First-principles data

Compound; System; Method; Result
the product complex of the gas-phase protolysis W((CH3)3CN)2(N(CH3)2)2 + HI → W((CH3)3CN)2(N(CH3)2)I + HN(CH3)2; singlet; ωB97X-D3(BJ); "hydrogen–nitrogen distance for the bond that the reaction forms 1.02 Å; Mayer bond order for the hydrogen–nitrogen bond established in the course of the reaction 0.93"
transition state of the gas-phase protolysis Nb(N(CH3)2)5 + H2O2 → Nb(N(CH3)2)4(OOH) + HN(CH3)2; reaction path with 2S+1 = 1; ωB97X-D3(BJ); "forming H–N bond length 1.28 Å; Mayer bond order of the incipient H···N bond 0.43"